First-principles data

CrGeO4 (I4_1md, tetragonal); r2SCAN; C13 174.8 GPa; C33 524.2 GPa; C44 148.2 GPa; largest single-site spin moment (m_max) 1.899 μB; νH 0.273; longitudinal wave speed cL in a polycrystal 8.935 km/s
Sb6STe8 (Cm, monoclinic); MS0; me* 0.17 mₑ
(11-20) NiFe4Mn2 surface (R-3m, rhombohedral), thickness t = 4.8 Å; PBEsol (remark: doubtful); mean nearest-neighbor separation 2.347 Å; extent of the slab's atomic coordinates along the surface normal 3.760 Å; minimum atomic pair distance r_min 2.317 Å
Cu2SrAs2, (100) film, with a thickness of about 11 Å, orientation given in the ordered crystal's own axes; TASK; average DOS within approximately ±0.2 eV of the Fermi level 0.297 states/eV per atom
InAl3P4 (Cm), (010) surface, 7.9 Å film; PBEsol; ionization energy 5.72 eV
La2AsSe (P4/mmm, tetragonal); HISS; average DOS within approximately ±0.2 eV of the Fermi level 0.300 states/eV per atom; mean carrier speed at the Fermi energy 8.502 10⁵ m/s
SnHfS2Te2 (P3m1, trigonal), neutral tellurium-site vacancy (site 2 of 4), 36-atom host supercell; rVV10; average DOS within approximately ±0.4 eV of the Fermi level 0.459 states/eV per atom
InZn2Rh4Mg (P4/mmm, tetragonal), neutral indium-on-zinc antisite (site 2 of 2), 32-atom host supercell; BEEF-vdW; average DOS within approximately ±0.4 eV of the Fermi level 0.538 states/eV per atom
Ta5Si3N (P6_3/mcm, hexagonal); r2SCAN; average DOS within approximately ±0.4 eV of the Fermi level 0.345 states/eV per atom
Cu3Al (P63/mmc), (10-10) surface, 8.9 Å film; r2SCAN+D3(BJ)-ATM; calculated energy gap 0.00 eV
KBaSb (P63/mmc), (11-20) surface, 11.9 Å film; rMGGAC; calculated smallest direct gap 0.920 eV
(010) Ni2Pd4Ge2Si surface (Amm2, orthorhombic), thickness t = 21.7 Å; N12 (remark: doubtful: it includes the strain energy of another functional's geometry); γ_surf 1.76 J m-2